delafossite AgInO2 in R-3m, Hg substituting for In, 1 in 7 by PBEsol (remark: doubtful) → total magnetic moment per cell 0.964 Bohr magnetons
Ag7Cu2 in P-1, No. 2, (100) facet, slab thickness = 9.3 Å by HSE06 (remark: doubtful) → vacuum work function 4.03 eV
Ir2PdGa3 in P4/mmm, No. 123, (110) facet, slab thickness = 6.2 Å by r2SCAN+D3(BJ)+SOC → vacuum work function 4.84 eV
Hf2Pt2S3Se5, As substituting for S (site 1 of 3) in a sheet, 1 in 9 by r2SCAN → total magnetic moment per cell 1 Bohr magnetons, largest local magnetic moment (spin contribution) 0.380 Bohr magnetons
ZrSn2S4Se2 in C2/m, No. 12, 2D sheet, 2L by r2SCAN+D3(BJ) → CBM depth below vacuum 5.68 eV
Heusler Co2FeGe in Fm-3m by PBEsol → near-Fermi-level density of states (DOS, window half-width ≈ 0.4 eV) 1.193 states/eV per atom, spin polarization ratio near the Fermi energy -66.96 %, largest local magnetic moment (spin contribution) 2.740 Bohr magnetons, E_MAE (easy axis > 0) 0.000 meV per atom, MAE per unit volume (positive for easy-axis anisotropy) 0.000 MJ/m³, μ_orb of the most magnetic element 0.071 Bohr magnetons
Sc6Sn2O, (0001) film, about 10 Å thick (on the ordered crystal's own axes) by PBEsol → vacuum work function 3.83 eV
MnGaGe in P4/nmm, No. 129, vanadium substitutional on manganese, 1 of 8 replaced by PBEsol+DMFT → maximum long-time d-shell magnetic moment in the paramagnetic phase 2.072 Bohr magnetons, largest instantaneous d-shell magnetic moment 2.656 Bohr magnetons
Sn3PtS4Se4 in P3m1, No. 156, antimony substitutional on tin (Sb_{Sn}) (site 1 of 3), 1 of 9 replaced by HSE06 (remark: doubtful: it includes the strain energy of another functional's geometry) → substitutional energy 0.95 eV
InAlBAs3 in Pm by PBEsol → V/N 21.1 A^3/atom
TiNb2TaC4 in P4/mmm, neutral C vacancy (next to 4 Nb and 2 Ta), 32-atom cell by r2SCAN+SOC → near-Fermi-level density of states (DOS, window half-width ≈ 0.4 eV) 0.316 states/eV per atom
SrCa3Ru2Ga2 in Cm, No. 8 by PBEsol → calculated energy gap 0.00 eV
Sc6IrAg5 in Cmmm, No. 65, (010) facet, slab thickness = 21.4 Å by HSE06 → vacuum work function 3.70 eV
LiOsF6 in R-3, No. 148 by mBEEF (remark: doubtful: it includes the strain energy of another functional's geometry) → E_f -2.23 eV atom⁻¹
CaCuW2O8 in P-1, neutral H interstitial, 36-atom cell by r2SCAN → maximum host-atom displacement Δr_max 0.247 Å
NbCr6Sn3Ge3 in P3m1, No. 156 by PBEsol → near-Fermi-level density of states (DOS, window half-width ≈ 0.4 eV) 1.102 states/eV per atom
NbPd2 in I4/mmm, (110) surface, 9.4 Å film by HSE06 → near-Fermi-level density of states (DOS, window half-width ≈ 0.2 eV) 0.518 states/eV per atom
Ti2NiPtAl10 in I4/mmm, No. 139 by PBEsol → near-Fermi-level density of states (DOS, window half-width ≈ 0.4 eV) 0.500 states/eV per atom, shear modulus (VRH average) 59.56 GPa, Hill-averaged Young's modulus 153.2 GPa, highest zone-center phonon frequency of the computed cell 398.4 cm⁻¹, E_mix (ref. TiNiAl5 and TiPtAl5, both P4/mmm) 1.389 meV per atom, isotropic Poisson ratio (VRH) 0.286
wolframite-type ScTaO4 in P2/c, V substituting for Sc, 1 in 4 by PBEsol → substitutional energy 3.96 eV
Mg3Cd4ZnO8 in Pmm2, No. 25, neutral oxygen vacancy defect (v_{O}) (next to 1 Cd and 5 Mg), 32-atom host supercell by r2SCAN+D3(BJ)-ATM → calculated widest band gap in the vicinity of the Fermi level 0.407 eV, calculated E_LUMO − E_HOMO 0.407 eV
MgTi2C in R-3m, neutral Mg vacancy, 28-atom cell, from the pure elements by HSE06 (remark: doubtful: it includes the strain energy of another functional's geometry) → formation energy 1.55 eV
L21 Co2FeAl, titanium substitutional on aluminum (Ti_{Al}), 1 of 8 replaced by r2SCAN (remark: doubtful) → lattice parameter a 5.682 Å, mean dopant-site bond length (CN = 8) 2.458 Å, relative change in volume per atom 1.224 %
LaCu7O12 in Im-3, No. 204, neutral oxygen vacancy defect (v_{O}), vs. pure elements, 40 atoms/cell by PBEsol → formation energy 1.13 eV
In8As2PSb5 in Cm, No. 8 by HSE06 (remark: doubtful: it includes the strain energy of another functional's geometry) → E_mix (ref. In8P3Sb5 and In8As3Sb5, both Cm) 0.510 meV per atom